Computed values

COS [R3m] | MACE-MPA-0+D3(BJ) (machine-learned potential) | modulus of rigidity (Hill average) 2.93 GPa | Young's modulus (Voigt–Reuss–Hill average) 7.84 GPa | C11 11.21 GPa | C12 6.55 GPa | C13 2.28 GPa | C33 29.86 GPa
GaRu₂Fe [Fm-3m], at 6 GPa | SevenNet-0 (machine-learned potential) | modulus of rigidity (Hill average) 16.76 GPa | Young's modulus (Voigt–Reuss–Hill average) 49.09 GPa | C11 233.1 GPa | C12 227.9 GPa | C44 44.24 GPa | Hill-averaged Poisson ratio 0.464
SnScIO₆ [P312] | MACE-MPA-0 (machine-learned potential) | modulus of rigidity (Hill average) 63.20 GPa | Young's modulus (Voigt–Reuss–Hill average) 165.7 GPa | C11 245.4 GPa | C12 119.6 GPa | C13 111.4 GPa | C33 168.5 GPa
Fe₂Li₂Sr₃O₅Se₂ [I4/mmm] | PET-OMat-S (machine-learned potential) | modulus of rigidity (Hill average) 43.26 GPa | Young's modulus (Voigt–Reuss–Hill average) 108.7 GPa | C11 140.3 GPa | C12 80.64 GPa | C13 42.54 GPa | C33 89.81 GPa